{"compound": "the reaction Rh(hfac)(CO)2* → Rh(CF3C(O)CC(CF3)O)(CO)2* + H* on Rh(211) precovered with 5.6 NH per nm²", "system": "1.78 nm² cell, hfac: hexafluoroacetylacetonate", "method": "rev-vdW-DF2", "length of the breaking C-H bond in the transition state [Å]": 1.65, "modulus of the imaginary harmonic frequency of the transition structure on a rigid slab [cm⁻¹]": 734, "Bader charge on the adsorbate in the transition state (net) [e]": -1.17, "ZPE difference between transition state and initial state [eV]": -0.17}
{"compound": "elementary step HCHO* ⟶ HCO* + H* on a Ru(0001) surface precovered with 1,5-cyclooctadiene at 1.3 nm⁻²", "system": "1.59 nm² cell, cod: 1,5-cyclooctadiene", "method": "rev-vdW-DF2", "length of the breaking C-H bond in the transition state [Å]": 1.54, "modulus of the imaginary harmonic frequency of the transition structure on a rigid slab [cm⁻¹]": 692, "Bader charge on the adsorbate in the transition state (net) [e]": -0.67, "ZPE difference between transition state and initial state [eV]": -0.15}